bare TiN(100) surface versus an amorphous SiO2 surface with 4.1 OH per nm², initial uptake of (2,4-dimethylpentadienyl)(ethylcyclopentadienyl)ruthenium after the inhibitor acetic acid (100 Pa; a layer with a one-molecule gap in each cell wherever it stays), precursor at 10 Pa by transition-state theory on r2SCAN+rVV10 (no better than guessing on published processes) (remark: this method missed its lab check on sticking probabilities; first steps on ideal surfaces, not a film's selectivity; one patch of a glass that a learned potential made; the slab has a lower form; this approach missed its lab check on selectivity; uptake on SiO2 may be too low; uptake on TiN(100) is rough) -> log10(rate on TiN(100) / rate on SiO2) at 150 °C -17.3, log10(rate on TiN(100) / rate on SiO2) at 250 °C -14.0